| Compound | Case | Method | Remark | Core-level C 1s binding energy (from the Fermi level, calibrated to one measured line) [eV] |
|---|---|---|---|---|
| bare (100)-oriented copper surface | C atom (in C2H6N; bonded to 3 H and N; one of 2 alike) of the adsorbed product of the step SiMe3(NMe2) → SiMe3* + NMe2*, coverage = 0.99/nm2 | RPBE ΔSCF on r²SCAN+rVV10 geometries | its lab check passed, but had no case like this; the product may have lower forms | 285.00 |